Computed values

r2SCAN+D3(BJ) predicts that Hf3Zr2S3Se7 (P3m1) (-1.5% biaxial strain in the (0001) plane) has an energy relative to the unstrained cell of 5.462 meV/atom and a mean in-plane stress, positive in tension of -2.435 GPa.
rigid-ion Morse (force field) predicts that B4 magnesium oxide (+3% shear strain between [11-20] and [1-100]) has an energy relative to the unstrained cell of 0.933 meV/atom and a shear stress of 0.828 GPa.
MACE-MPA-0+D3(BJ) (machine-learned potential) predicts that orthorhombic ordered Sc₀.₅Ga₀.₂₅Al₀.₂₅N (#44) (+1.5% uniaxial strain along [010], other dimensions held) has an energy relative to the unstrained cell of 2.416 meV/atom and a uniaxial stress, positive in tension of 4.911 GPa.
PET-OMAD-S (machine-learned potential) predicts that cubic ordered Sn₀.₈₇₅Ge₀.₁₂₅ (#215) (+1.5% biaxial strain in the (110) plane, other dimensions held) has an energy relative to the unstrained cell of 4.155 meV/atom and a mean in-plane stress, positive in tension of 1.324 GPa.
rigid-ion Morse (force field) gives MgZnO2 (P3m1) (-1% uniaxial strain along [1-100]) an energy relative to the unstrained cell of 0.334 meV/atom and a uniaxial stress, positive in tension of -0.891 GPa.
MACE-MPA-0+D3(BJ) (machine-learned potential) predicts that monoclinic ordered In₀.₁₂₅Ga₀.₈₇₅P₀.₁₂₅As₀.₈₇₅ (#8) (+3% biaxial strain in the (001) plane) has an energy relative to the unstrained cell of 15.16 meV/atom and a mean in-plane stress, positive in tension of 3.334 GPa.
SevenNet-0 (machine-learned potential) gives B2 LuAu (#221) (+1% biaxial strain in the (001) plane) an energy relative to the unstrained cell of 0.985 meV/atom and a mean in-plane stress, positive in tension of 0.725 GPa.
MEAM (force field) predicts that bcc Fe (Im-3m) (+3% biaxial strain in the (001) plane) has an energy relative to the unstrained cell of 14.49 meV/atom and a mean in-plane stress, positive in tension of 6.460 GPa.
MACE-MPA-0 (machine-learned potential) predicts that Y4Bi3Sb (Pm-3m) (+4.5% shear strain between [110] and [001]) has an energy relative to the unstrained cell of 4.316 meV/atom and a shear stress of 0.967 GPa.
PBEsol gives orthorhombic ordered InP₀.₇₅As₀.₂₅ (#38) (+2% uniaxial strain along [001]) an energy relative to the unstrained cell of 1.793 meV/atom and a uniaxial stress, positive in tension of 1.137 GPa.
MACE-MPA-0 (machine-learned potential) predicts that a 2D form of Hf₂PtS₅Se (+1% uniaxial strain in its plane, at right angles to a shortest lattice vector) has an energy relative to the unstrained cell of 0.555 meV/atom and a uniaxial stress, positive in tension of 0.485 N/m.
PET-OMat-S (machine-learned potential) predicts that tetragonal Ba₂TiSnO₆ (#123) (-1% biaxial strain in the (110) plane) has an energy relative to the unstrained cell of 2.779 meV/atom and a mean in-plane stress, positive in tension of -3.262 GPa.
PBEsol gives tetragonal perovskite lead titanate (+3% biaxial strain in the (001) plane, other dimensions held) an energy relative to the unstrained cell of 21.47 meV/atom and a mean in-plane stress, positive in tension of 8.813 GPa.
PET-OMat-S (machine-learned potential) gives Pt3Zn3Sn2 (Pm) (+2.4% shear strain between [010] and [100]) an energy relative to the unstrained cell of 1.559 meV/atom and a shear stress of 1.138 GPa.
GFN1-xTB (tight binding) predicts that monoclinic Ir₂CoNi₅Si₈ (#6) (+4.5% biaxial strain in the (001) plane) (remark: doubtful: it relaxed to a cell whose proportions differ from the given one's by over 8%) has an energy relative to the unstrained cell of 29.13 meV/atom and a mean in-plane stress, positive in tension of 6.658 GPa.
PBEsol predicts that monoclinic Ga₃Al₅N₃As₅ (#8) (+0.5% biaxial strain in the (100) plane) has an energy relative to the unstrained cell of 0.384 meV/atom and a mean in-plane stress, positive in tension of 0.697 GPa.
PET-MAD-S 1.6 (machine-learned potential) gives rhombohedral ordered Sc₀.₈Al₀.₂N (#166) (-3.6% biaxial strain in the (0001) plane) an energy relative to the unstrained cell of 47.89 meV/atom and a mean in-plane stress, positive in tension of -21.25 GPa.
MEAM (force field) gives PdCo5 (P-6m2) (-1.2% biaxial strain in the (11-20) plane) an energy relative to the unstrained cell of 3.874 meV/atom and a mean in-plane stress, positive in tension of -4.394 GPa.
PBEsol predicts that trigonal ordered Ga₂.₅Al₂.₅C₃As (#156) (+1% biaxial strain in the (0001) plane, other dimensions held) (remark: doubtful) has an energy relative to the unstrained cell of 2.383 meV/atom.
PET-OMat-S (machine-learned potential) predicts that CdZnS2 (P3m1) (+3% biaxial strain in the (0001) plane, other dimensions held) has an energy relative to the unstrained cell of 16.01 meV/atom and a mean in-plane stress, positive in tension of 3.462 GPa.
CHGNet 0.3.0+D3(BJ) (machine-learned potential) predicts that hexagonal ordered W₀.₇₅Mo₀.₂₅S₂ (#187) (+1.5% biaxial strain in the (0001) plane) has an energy relative to the unstrained cell of 5.570 meV/atom and a mean in-plane stress, positive in tension of 3.268 GPa.
PBEsol gives monoclinic PtPdNi₂Si₄ (#6) (+2.4% biaxial strain in the (010) plane, other dimensions held) (remark: doubtful) an energy relative to the unstrained cell of 17.55 meV/atom.
PBE gives trigonal ordered Cd₀.₁₂₅Zn₀.₈₇₅S (#156) (+5.4% shear strain between [0001] and [1-100]) an energy relative to the unstrained cell of 4.806 meV/atom and a shear stress of 1.357 GPa.
WC predicts that orthorhombic ordered Ta₀.₅Nb₀.₅P (#44) (+3% biaxial strain in the (100) plane) has an energy relative to the unstrained cell of 27.54 meV/atom and a mean in-plane stress, positive in tension of 9.249 GPa.
MACE-MPA-0 (machine-learned potential) gives cubic sodium iodide (NaI) (#225) (-1.5% uniaxial strain along [111]) an energy relative to the unstrained cell of 0.426 meV/atom and a uniaxial stress, positive in tension of -0.256 GPa.
PET-OMat-S (machine-learned potential) gives orthorhombic iron phosphate (FePO₄) (#63) (-2% biaxial strain in the (001) plane) an energy relative to the unstrained cell of 7.504 meV/atom and a mean in-plane stress, positive in tension of -5.401 GPa.
PBE predicts that a 2D form of ordered WSe₁.₅Te₀.₅ (+3.2% biaxial strain in its plane) has an energy relative to the unstrained cell of 25.09 meV/atom and a mean in-plane stress, positive in tension of 3.700 N/m.
r2SCAN predicts that trigonal InGa₅As₅Sb (#156) (-2.4% biaxial strain in the (0001) plane) has an energy relative to the unstrained cell of 14.54 meV/atom and a mean in-plane stress, positive in tension of -3.963 GPa.
PBE predicts that tetragonal ordered SrZr₀.₅Ti₀.₅O₃ (#87) (-0.75% biaxial strain in the (001) plane) has an energy relative to the unstrained cell of 1.521 meV/atom and a mean in-plane stress, positive in tension of -2.196 GPa.
PBEsol predicts that orthorhombic ordered Sn₀.₅Si₀.₅O₂ (#31) (+0.75% biaxial strain in the (100) plane) has an energy relative to the unstrained cell of 1.155 meV/atom and a mean in-plane stress, positive in tension of 2.945 GPa.
PET-OMat-S (machine-learned potential) predicts that Mg2WB6 (P6/mmm) (+1% biaxial strain in the (0001) plane) has an energy relative to the unstrained cell of 3.387 meV/atom and a mean in-plane stress, positive in tension of 5.678 GPa.
PBEsol predicts that trigonal ordered CuIn₀.₅Al₀.₅O₂ (#164) (-1.5% biaxial strain in the (10-10) plane) (remark: doubtful) has an energy relative to the unstrained cell of 6.351 meV/atom and a mean in-plane stress, positive in tension of -5.173 GPa.